Computed values

Neutral V_Ag in ZrAgScS4 (Imma) (28-atom host supercell, chemical potentials taken from the elemental phases) was studied in r2SCAN+rVV10 (remark: doubtful: it includes the strain energy of another functional's geometry), where its formation energy equals 1.34 eV.

Neutral V_As (next to 3 Al and 1 Ga) in Al2GaAs3 (Cmc2_1) (72-atom host supercell, chemical potentials taken from the elemental phases) was studied in PET-OMat-S (machine-learned potential), where its formation energy equals 3.48 eV.

Within GGA-PBEsol, neutral Te_Sc (site 2 of 2) in Sc3Te4 (Cmmm) (scandium-rich, 28 atoms/cell) is found to have a formation energy of 5.63 eV.

The (100) face of CsSbF4 (C2) (7.5-Å-thick slab) was studied in HSE06, where its computed smallest direct gap equals 5.769 eV.

Within r²SCAN, the (100) face of W5Ta (C2/m) (14.3-Å-thick slab) is found to have a work function of 4.15 eV.

Y5CuIn4 (P4/mmm) was studied in vdW-DF2, where its density of states within about 0.2 eV of the Fermi level equals 0.760 states/eV per atom.

Within PET-OMat-S (machine-learned potential), Ni4TaZr (F-43m) is found to have a formation energy of -0.30 eV per atom.

Sn3Hf2S9Se (Cm) was studied in r2SCAN+D3(BJ) (remark: doubtful), where its hole mass (harmonic mean over directions) equals 0.909 m_e.

Ge_Sb (next to 3 Pt) in CuPtBa2Sb2 (P-6m2) (1 in every 8 substituted) was studied in MACE-MPA-0 (machine-learned potential), where its substitution energy equals 0.49 eV.

S_Se in Au3FrSe2 (P-3m1) (1 in every 12 substituted) was studied in r2SCAN+SOC (remark: doubtful: it includes the strain energy of another functional's geometry), where its substitution energy equals -0.15 eV.

Within r²SCAN, neutral Se_S in ordered ZnS0.25Se0.75 (I-42m) (32-atom supercell) is found to have a mean outward shift of the defect site's first shell of neighbours of 0.085 Å and a largest shift of a host atom of 0.086 Å.

Within optB86b-vdW, Pd_Ir in IrMo3 (Pm-3n) (1 in every 8 substituted) (remark: doubtful: it includes the strain energy of another functional's geometry) is found to have a substitution energy of 0.75 eV.

Within LDA, In2Ag3LiBa2Ge2 (Pmm2) (remark: doubtful: it includes the strain energy of another functional's geometry) is found to have an energy of mixing from Ba2LiAg3In4 and Ba2LiAg3Ge4 in the P-4m2 structure of 4.217 meV/atom.

The (100) surface of MgTi2Ga2 (P4/mbm) (6.9 Å film) was studied in GGA-PBEsol, where its computed band gap equals 0.00 eV.

The (100) face of Ni2LaSbN (Cmcm) (7.5-Å-thick slab) was studied in BLYP, where its surface energy equals 0.89 J/m².

Within HSE12s, Pt substituting for Si (6-fold site) in BaSi4O9 (P-6c2) (1 in 8) is found to have a computed widest gap near the Fermi level of 5.598 eV and a computed gap between filled and empty levels of 5.598 eV.

Hg_Zn (next to 2 Zn) in GaZn3Sr3 (P-1) (1 in every 12 substituted) was studied in r²SCAN, where its density of states within about 0.4 eV of the Fermi level equals 0.623 states/eV per atom.

The (11-20) face of NiY2As2 (P6_3/mmc) (4.0-Å-thick slab) was studied in HSE03, where its electron affinity equals 3.33 eV.

The (010) face of Ni2CoSe4 (C2/m) (7.2-Å-thick slab) was studied in PBEsol+DMFT, where its largest lasting moment of a d shell in the paramagnet equals 0.185 μB, its largest instantaneous moment of a d shell equals 1.471 μB and its mass enhancement of the quasiparticles equals 1.295.

Within r²SCAN, neutral V_O in ZrMg2O4 (Fd-3m) (28-atom supercell) is found to have a mean outward shift of the defect site's first shell of neighbours of 0.050 Å and a largest shift of a host atom of 0.105 Å.

Neutral V_Ti (site 4 of 4) in Ti7CN6 (C2/m) (42-atom supercell) was studied in HSE06, where its density of states within about 0.4 eV of the Fermi level equals 0.257 states/eV per atom.

Within GGA-PBEsol, Hg substituting for Al (site 2 of 4) in GaAl7P8 (P-42m) (1 in 14) is found to have a substitution energy of 2.20 eV.

The (100) face of PbAu2Y2 (P4_2/mnm) (4.0-Å-thick slab) was studied in r²SCAN, where its mean distance to the nearest neighbour equals 2.978 Å, its distance between the film's outermost nuclei equals 2.990 Å and its shortest distance between two atoms equals 2.952 Å.

Within r2SCAN+rVV10, the (001) surface of LuNiAl2 (Cmcm) (16.9 Å film) is found to have a surface energy of 2.17 J/m².